First-principles data

## gaseous La(SiMe3)Cl2
PBE0-D3(BJ) results
La-L bond length (L bound through Si): 2.868 Å
La-L bond length (L bound through Cl): 2.589 Å
IAO charge on the central La: 1.03 e
net atomic charge of the central lanthanum atom by Bader partitioning: 1.94 e

## gaseous La(SiH3)Cl2⁻, doublet, anion of: dichloro(silyl)lanthanum
ωB97X-D3(BJ) results
r(La-Si): 3.089 Å
La–Cl distance (center to ligand): 2.665 Å
∠Cl–La–Cl: 118 deg
smallest Cl–La–Si bond angle: 113 deg
widest Cl–La–Si angle: 114 deg